{"formula": "low-density a-InGaZnO₄ (ρ = 4.75 g/cm³)", "case": "O atom (bonded to 2 In, 1 Ga and 1 Zn; 3.37 Å from the defect) at an O vacancy with one H 4.3 Å away (charge +1; as H on metal; the missing O was bonded to 2 In and 1 Ga; the metals nearest to the vacant site are Ga at 1.9 Å, In at 2.4 Å, In at 2.9 Å, Zn at 3.3 Å and Zn at 4.0 Å)", "xc": "DFT (r2SCAN)", "remark": "not checked against measurements; a learned potential made the glass; without the cell's charged background, about 0.2 eV higher per unit of positive charge; with the core hole its sign may differ", "initial-state ΔBE(O 1s) vs. the O mean in the defect-free film [eV]": 0.00, "initial-state ΔBE(O 1s) vs. the same atom without the defect [eV]": -0.28}